Computed values

transition-state theory on r²SCAN+rVV10 gives the reaction Cl* + H* → HCl(g) (recombinative desorption; both atoms leave one Si atom) with both atoms from the first of two neighbouring top atoms that aren't dimerised (SiH-Cl and SiH-H) on otherwise H-covered Si(001)-2×1, strained by +3.0% in its plane (2.51 nm² cell) (remark: this method missed its lab check on barriers) a base-10 logarithm of the barrier-crossing rate constant in s⁻¹ at 400 °C of -6.2, a base-10 logarithm of the barrier-crossing rate constant in s⁻¹ at 600 °C of -1.6, a base-10 logarithm of the barrier-crossing rate constant in s⁻¹ at 800 °C of 1.3 and a base-10 logarithm of the barrier-crossing rate constant in s⁻¹ at 1000 °C of 3.3.